Simulation summary

## ZrRuFeSi in F-43m
SevenNet-0 (machine-learned potential) results
lowest optical phonon frequency at Γ (imaginary shown as negative): 81.64 1/cm

## WRuNi<sub>2</sub> in I-4m2
r²SCAN results
ρ<sub>ab</sub> (phonon-limited, 300 K): 21.95 μΩ-cm
c-axis resistivity due to electron-phonon scattering at 300 K: 15.66 μΩ-cm
electron-phonon coupling parameter: 0.325
electron mean free path (EMFP) at 300 K: 6.023 nm

## MgSc3N in Pm-3m
DFT-LDA results
atomic volume: 17.3 Å³/atom

## AgCuAl4 in P4/mcc
GGA-PBEsol results
atomic volume: 15.9 Å³/atom

## SnO2 in Pnma
r²SCAN+rVV10 results
enthalpy of formation: -1.79 eV/atom
measured: SnO2 (rutile, P42/mnm): formation enthalpy = -138.8 kcal/mol

## Rb<sub>2</sub>AgInF<sub>6</sub> in Fm-3m
HSE results
atomic volume: 18.3 Å³/atom

## LiAgAl2Te4 in I-4
MGGAC results
theoretical electronic band gap: 2.97 eV

## CdZn3Se4 in P-4m2, +1.5% biaxial strain in the (110) plane, other dimensions held
CHGNet 0.3.0 (machine-learned potential) results
E<sub>strained</sub> − E<sub>unstrained</sub>: 3.475 meV per atom
avg. in-plane stress (+ = tension): 1.442 GPa

## SrLi<sub>2</sub>PtPb in I4mm
HSE results
enthalpy of formation: -0.50 eV/atom

## ZrPb<sub>2</sub>S<sub>5</sub>Se in P3m1
r²SCAN+D3(BJ) results
remark: doubtful: the gap is so narrow that the bands may be inverted
hole effective mass (harmonic mean over directions): 0.603 m0

## Cd<sub>4</sub>PbS<sub>5</sub> in I4/mmm
GGA-PBEsol results
DOS within ~0.2 eV of E<sub>F</sub>: 0.080 states/eV per atom
arithmetic mean of the Voigt and Reuss shear moduli: 34.54 GPa
Hill Young's modulus E<sub>H</sub>: 89.80 GPa
elastic constant C<sub>11</sub>: 112.9 GPa
elastic constant C<sub>12</sub>: 61.36 GPa
elastic constant C<sub>13</sub>: 45.08 GPa

## K<sub>2</sub>VBr<sub>3</sub>F in Immm, with the lattice vectors of K<sub>2</sub>VCl<sub>3</sub>F
HSE results
average nearest-neighbor distance ⟨d<sub>NN</sub>⟩: 2.583 Å
average Br-site bond length (first coordination sphere): 2.566 Å